Computed values

According to r²SCAN, Pd_{Hf} in monoclinic HfO₂ in #14 (total magnetization (μB): 1 for q = +1, 0 for q = 0) (remark: one charge would lose its carrier to a band; the host itself traps this carrier about as well; this method missed its lab check) has a (1+/0) level relative to the valence band maximum of -0.08 eV and a (1+/0) level's depth below the conduction band minimum of 4.67 eV.
At the DD-r2SCAN level, S_{O} in monoclinic ZrO₂ (at the O site with 3 Zr neighbors (average distance 2.09 Å), spin moment 0 μB in the 0 charge state and 1 μB in the -1 charge state) shows a (0/1-) level relative to the valence band maximum of 5.54 eV and a (0/1-) level's depth below the conduction band minimum of 0.47 eV.
According to rev-vdW-DF2, Cl on Sb's site in free-standing monolayer antimonene (buckled honeycomb) (remark: the same atoms are lower as another defect; its spin or shape changed in this method; such values missed their lab check) has a (1+/0) level relative to the valence band maximum of -0.53 eV, a (1+/0) level's depth below the conduction band minimum of 1.75 eV and a (+1/0) charge transition level relative to the vacuum level of -5.49 eV.
At the dielectric-dependent range-separated hybrid r2SCAN level, the Co_Mo-V_S defect pair in a free-standing 2H-MoS₂ monolayer (remark: a charge is only barely stable; such values missed their lab check) shows a (1-/2-) level relative to the valence band maximum of 2.75 eV, a (1-/2-) level's depth below the conduction band minimum of 0.01 eV and a (-1/-2) charge transition level relative to the vacuum level of -3.91 eV.
At the rev-vdW-DF2 level, Sc_W defect in a free-standing 2H-WSe₂ monolayer (remark: such values missed their lab check) shows a (1-/2-) level relative to the valence band maximum of 1.52 eV, a (1-/2-) level's depth below the conduction band minimum of 0.08 eV and a (-1/-2) charge transition level relative to the vacuum level of -3.79 eV.
According to HSE, Ba on Si's site in 3C-SiC in F-43m has a (2+/1+) level relative to the valence band maximum of 0.79 eV, a (2+/1+) level's depth below the conduction band minimum of 1.44 eV, a (1+/0) level relative to the valence band maximum of 1.25 eV, a (1+/0) level's depth below the conduction band minimum of 0.98 eV, a (0/1-) level relative to the valence band maximum of 1.77 eV and a (0/1-) level's depth below the conduction band minimum of 0.46 eV.
At the r2SCAN with HSE06 band edges level, Al_{Hf} in ordered Hf₀.₅Zr₀.₅O₂ in #4 (ordered phase of the alloy) (remark: the host's gap may be too narrow; the carriers probably lie mostly on the host's atoms; this method missed its lab check) shows a (1+/1-) level relative to the valence band maximum of 1.16 eV and a (1+/1-) level's depth below the conduction band minimum of 4.54 eV.
At the DD-r2SCAN level, a nearest-neighbor Oᵢ–Ga_{Zn} pair in InGaZnO₄ (indium gallium zinc oxide) in #10 (cations ordered, energetically most favourable configuration at each charge) (remark: the pair may not be bound; not checked against measurements) shows a (1+/1-) level relative to the valence band maximum of 2.55 eV, a rate of change with pressure of ET − EV for the (+1/-1) level of -11 meV/GPa and a pressure coefficient of EC − ε(+1/-1) of 34 meV/GPa.